copper–niobium neutral-atom pair in isolation, lowest state found, referenced to the free atoms | scalar-relativistic CCSD(T) (remark: not checked against measurements) | interaction energy (0.3 Å apart): 7680.9 eV | interaction energy (0.35 Å apart): 5155.0 eV | interaction energy (0.4 Å apart): 3587.8 eV | interaction energy (0.45 Å apart): 2551.9 eV | interaction energy (0.5 Å apart): 1868.5 eV | interaction energy (0.6 Å apart): 1027.6 eV
rubidium–technetium neutral-atom pair in isolation, lowest state found, referenced to the free atoms | scalar-relativistic ωB97M-V (remark: not checked against measurements) | interaction energy (0.3 Å apart): 9773.2 eV | interaction energy (0.4 Å apart): 4636.4 eV | interaction energy (0.45 Å apart): 3320.4 eV | interaction energy (0.5 Å apart): 2367.2 eV | interaction energy (0.6 Å apart): 1299.9 eV | interaction energy (0.7 Å apart): 778.2 eV
tantalum–bismuth neutral-atom pair in isolation, lowest state found, referenced to the free atoms | scalar-relativistic CCSD(T) (remark: not checked against measurements; lacks spin-orbit coupling, which matters here) | interaction energy (1.2 Å apart): 151.0 eV | interaction energy (1.3 Å apart): 100.5 eV | interaction energy (1.4 Å apart): 66.73 eV | interaction energy (1.5 Å apart): 44.37 eV | interaction energy (1.6 Å apart): 29.43 eV | interaction energy (1.8 Å apart): 11.72 eV
silicon–xenon neutral-atom pair in isolation, lowest state found, referenced to the free atoms | scalar-relativistic LDA (remark: not checked against measurements) | interaction energy (1.2 Å apart): 70.62 eV | interaction energy (1.3 Å apart): 49.66 eV | interaction energy (1.4 Å apart): 34.54 eV | interaction energy (1.5 Å apart): 23.75 eV | interaction energy (1.6 Å apart): 16.15 eV | interaction energy (1.8 Å apart): 7.187 eV
chlorine–bromine neutral-atom pair in isolation, lowest state found, referenced to the free atoms | scalar-relativistic CCSD(T) (remark: not checked against measurements) | interaction energy (0.4 Å apart): 2168.3 eV | interaction energy (0.45 Å apart): 1602.5 eV | interaction energy (0.5 Å apart): 1174.0 eV | interaction energy (0.6 Å apart): 651.7 eV | interaction energy (0.7 Å apart): 395.9 eV | interaction energy (0.8 Å apart): 256.9 eV
rhodium–lead neutral-atom pair in isolation, lowest state found, referenced to the free atoms | scalar-relativistic CCSD(T) (remark: not checked against measurements; lacks spin-orbit coupling, which matters here) | interaction energy (1.1 Å apart): 200.0 eV | interaction energy (1.2 Å apart): 130.5 eV | interaction energy (1.3 Å apart): 85.35 eV | interaction energy (1.4 Å apart): 55.00 eV | interaction energy (1.5 Å apart): 34.44 eV | interaction energy (1.6 Å apart): 20.75 eV
an isolated pair of neutral F and As atoms, lowest electronic state found, relative to the separate atoms | scalar-relativistic Hartree-Fock (remark: not checked against measurements) | interaction energy (0.45 Å apart): 820.3 eV | interaction energy (0.5 Å apart): 602.3 eV | interaction energy (0.6 Å apart): 346.3 eV | interaction energy (0.7 Å apart): 211.2 eV | interaction energy (0.8 Å apart): 125.3 eV | interaction energy (0.9 Å apart): 71.64 eV
neon–aluminum neutral-atom pair in isolation, lowest state found, referenced to the free atoms | scalar-relativistic Hartree-Fock (remark: not checked against measurements) | interaction energy (0.9 Å apart): 52.41 eV | interaction energy (1 Å apart): 31.25 eV | interaction energy (1.1 Å apart): 19.03 eV | interaction energy (1.2 Å apart): 11.91 eV | interaction energy (1.3 Å apart): 7.718 eV | interaction energy (1.4 Å apart): 5.205 eV